compound	symmetry	system	theory	remark	result
CdCu6Si	No. 187	-	WC	-	density of states within about 0.2 eV of the Fermi energy 0.316 states/eV per atom
Co2FeNNi	No. 123	-	r2SCAN	-	density of states within about 0.2 eV of the Fermi energy 0.635 states/eV per atom; degree of spin polarisation around E_F -66.72 %; max. atomic spin moment m_s 2.772 μB
AgF6InRb	No. 5	-	PBEsol	doubtful: the average over energy may be far from the value at the Fermi level itself, and can even change the other way	density of states within about 0.2 eV of the Fermi energy 0.621 states/eV per atom
NiRh2	Immm	on the lattice of IrRh2	HSE12s	-	density of states within about 0.2 eV of the Fermi energy 0.578 states/eV per atom; degree of spin polarisation around E_F -64.60 %; max. atomic spin moment m_s 1.424 μB
Hf2ZrWN4	Pmm2	-	PBEsol	-	density of states within about 0.2 eV of the Fermi energy 0.359 states/eV per atom; Hill-averaged shear modulus G_H 168.0 GPa; E_VRH 424.8 GPa; isotropic Poisson ratio (VRH) 0.264; v_L (polycrystal) 6.365 km/s; polycrystalline transverse sound velocity 3.603 km/s
Al3AuMg2	No. 166	-	PBEsol	-	density of states within about 0.2 eV of the Fermi energy 0.403 states/eV per atom; directionally averaged bare plasma frequency 7.304 eV; free-carrier plasma energy in the ab plane 7.498 eV; intraband plasma energy for polarisation parallel to the c axis 6.901 eV; direction-averaged ρλ 9.185 10⁻¹⁶ Ω m²; in-plane ρ_0 × λ (⊥ c) 8.629 10⁻¹⁶ Ω m²
Cd4Mo	No. 229	on the lattice of MoIn4	LDA	-	density of states within about 0.2 eV of the Fermi energy 0.798 states/eV per atom; degree of spin polarisation around E_F -32.35 %; max. atomic spin moment m_s 1.221 μB
Si2Y	No. 12	-	PBEsol	-	density of states within about 0.2 eV of the Fermi energy 0.343 states/eV per atom; directionally averaged bare plasma frequency 4.491 eV; direction-averaged ρλ 17.74 10⁻¹⁶ Ω m²
Al4Cu2IrNi	No. 47	-	LDA	-	density of states within about 0.2 eV of the Fermi energy 0.331 states/eV per atom
CCuNb2S2	No. 156	-1.5% biaxial strain in the (11-20) plane	HSE06	-	density of states within about 0.2 eV of the Fermi energy 0.174 states/eV per atom; E(ε) − E(0) 6.841 meV per atom; avg. in-plane stress (+ = tension) -5.132 GPa
Ca2CuF2O2	No. 139	-	PBEsol	-	density of states within about 0.2 eV of the Fermi energy 0.106 states/eV per atom
MoSi2Zr3	No. 42	-	HSE06	-	density of states within about 0.2 eV of the Fermi energy 0.497 states/eV per atom
MgRuNi2C	P4/mmm	-	LDA (VWN)	-	density of states within about 0.2 eV of the Fermi energy 0.286 states/eV per atom
Co4NbV3	No. 139	-	LDA	-	density of states within about 0.2 eV of the Fermi energy 1.144 states/eV per atom
Cu4HfIr	No. 216	-	SOGGA11	-	density of states within about 0.2 eV of the Fermi energy 0.790 states/eV per atom
ordered Ta1.5Nb0.5W	No. 35	-	r2SCAN	-	density of states within about 0.2 eV of the Fermi energy 0.943 states/eV per atom; directionally averaged bare plasma frequency 7.009 eV; direction-averaged ρλ 6.533 10⁻¹⁶ Ω m²
MoZr5	No. 12	+1.2% biaxial strain in the (001) plane	r²SCAN+D3(BJ)-ATM	-	density of states within about 0.2 eV of the Fermi energy 1.234 states/eV per atom; E(ε) − E(0) 3.333 meV per atom; avg. in-plane stress (+ = tension) 2.017 GPa
PtTiZn	No. 164	-	MS2	-	density of states within about 0.2 eV of the Fermi energy 0.364 states/eV per atom
As2CaIrRu	No. 119	-	rev-vdW-DF2	-	density of states within about 0.2 eV of the Fermi energy 0.391 states/eV per atom
Cu3Ir2Pt	No. 187	+2.25% biaxial strain in the (0001) plane	r²SCAN+SOC	-	density of states within about 0.2 eV of the Fermi energy 1.058 states/eV per atom; avg. in-plane stress (+ = tension) 9.458 GPa
AlB4N4P	No. 160	-	AM05	-	density of states within about 0.2 eV of the Fermi energy 0.037 states/eV per atom
Au2InSn	No. 160	-	HSE03	-	density of states within about 0.2 eV of the Fermi energy 0.381 states/eV per atom
AgCu8	No. 139	+2.4% biaxial strain in the (001) plane	optB88-vdW	doubtful: the k-mesh, or the interpolation on it, may be too coarse	density of states within about 0.2 eV of the Fermi energy 0.287 states/eV per atom
BaCd2Ge2	No. 139	-	BEEF-vdW	-	density of states within about 0.2 eV of the Fermi energy 0.419 states/eV per atom
RhPt2Sn	P4/mmm	+2.4% uniaxial strain along [110], other dimensions held	r²SCAN+SOC	-	density of states within about 0.2 eV of the Fermi energy 0.610 states/eV per atom; average Fermi velocity 2.937 10⁵ m/s; E(ε) − E(0) 9.426 meV per atom; applied uniaxial stress (σ > 0 for tension) 7.478 GPa
Nb4Ta3	No. 139	-0.8% biaxial strain in the (001) plane	r2SCAN	-	density of states within about 0.2 eV of the Fermi energy 1.413 states/eV per atom; E(ε) − E(0) 1.827 meV per atom; avg. in-plane stress (+ = tension) -1.754 GPa
GaRu2W	No. 123	-	PBEsol	-	density of states within about 0.2 eV of the Fermi energy 0.599 states/eV per atom; average Fermi velocity 4.904 10⁵ m/s; Hill-averaged shear modulus G_H 115.0 GPa; E_VRH 303.2 GPa; C11 401.2 GPa; C12 192.1 GPa
Ga2NiRh3	No. 164	-	vdW-DF-cx	-	density of states within about 0.2 eV of the Fermi energy 0.971 states/eV per atom; degree of spin polarisation around E_F -27.79 %; max. atomic spin moment m_s 0.482 μB
Cu4Zn5	No. 139	-	v2-sregTM	-	density of states within about 0.2 eV of the Fermi energy 0.213 states/eV per atom
AgAl3Ti	No. 156	-	PBEsol	-	density of states within about 0.2 eV of the Fermi energy 0.637 states/eV per atom; Hill-averaged shear modulus G_H 38.19 GPa; E_VRH 101.0 GPa; C11 148.3 GPa; C12 69.20 GPa; C13 59.70 GPa
Ag5Sr	No. 216	at 1.5 GPa	WC	-	density of states within about 0.2 eV of the Fermi energy 0.486 states/eV per atom
IrPdSi2	No. 26	-	TM	-	density of states within about 0.2 eV of the Fermi energy 0.226 states/eV per atom